{"compound": "doped Al3InAsP3 layer (d = 0.7 µm, N = 1·10¹⁵ cm⁻³)", "method": "VASP (mBJ)", "remark": "an upper limit", "log₁₀ of the tunnelling current density Jt at the breakdown voltage [A/cm²]": -20}
{"compound": "doped GeSi layer (d = 1.5 µm, N = 1·10¹⁵ cm⁻³)", "method": "band-to-band tunnelling in the simulated diode, from HSE06-matched PBE bands", "remark": "an upper limit", "log₁₀ of the tunnelling current density Jt at the breakdown voltage [A/cm²]": -20}
{"compound": "Al3InP4 (thickness 0.7 µm, doping 3e16 cm⁻³)", "method": "VASP (mBJ)", "remark": "an upper limit", "log₁₀ of the tunnelling current density Jt at the breakdown voltage [A/cm²]": -20}
{"compound": "2H-BP drift region with a thickness of 9 µm and a doping level of 2 × 10¹⁵ cm⁻³", "method": "Band-to-band tunnelling model with HSE06 gap and PBE momentum matrix elements", "remark": "an upper limit", "log₁₀ of the tunnelling current density Jt at the breakdown voltage [A/cm²]": -20}
{"compound": "10 um 3C-SiC with 5E15/cm3 doping", "method": "VASP (mBJ)", "remark": "an upper limit", "log₁₀ of the tunnelling current density Jt at the breakdown voltage [A/cm²]": -20}
{"compound": "doped AlGaAsP layer (d = 1.15 µm, N = 1·10¹⁵ cm⁻³)", "method": "VASP (PBE)", "remark": "an upper limit", "log₁₀ of the tunnelling current density Jt at the breakdown voltage [A/cm²]": -20}
{"compound": "10 µm thick 2H-C layer doped at 1 × 10¹⁶ cm⁻³", "method": "VASP (PBE)", "remark": "an upper limit", "log₁₀ of the tunnelling current density Jt at the breakdown voltage [A/cm²]": -20}
{"compound": "0.6 µm of AlAs, doped to 2e15 cm⁻³", "method": "band-to-band tunnelling in the simulated diode, from HSE06-matched PBE bands", "remark": "an upper limit", "log₁₀ of the tunnelling current density Jt at the breakdown voltage [A/cm²]": -20}
{"compound": "3C-GaP (thickness 10 µm, doping 1e16 cm⁻³)", "method": "VASP (PBE)", "remark": "an upper limit", "log₁₀ of the tunnelling current density Jt at the breakdown voltage [A/cm²]": -20}
{"compound": "10 um 3C-BN with 2E15/cm3 doping", "method": "Quantum ESPRESSO (PBE)", "remark": "an upper limit", "log₁₀ of the tunnelling current density Jt at the breakdown voltage [A/cm²]": -20}
{"compound": "doped AlGaAs2 layer (d = 0.5 µm, N = 2·10¹⁵ cm⁻³)", "method": "VASP (mBJ)", "remark": "an upper limit", "log₁₀ of the tunnelling current density Jt at the breakdown voltage [A/cm²]": -20}
{"compound": "doped AlInP2 layer (d = 0.68 µm, N = 1·10¹⁵ cm⁻³)", "method": "VASP (mBJ)", "remark": "an upper limit", "log₁₀ of the tunnelling current density Jt at the breakdown voltage [A/cm²]": -20}